Calculated properties

At the HSE06@PBE level, the (110) surface of AgInTe2 (I-42d) (4.5 Å film) shows a conduction band minimum below the vacuum level of 3.51 eV.
According to GGA-PBE, the (0001) facet of hexagonal HfNi3 (P6_3/mmc, No. 194) (film 8.6 angstroms in thickness) has a surface formation energy of 2.02 J/m2.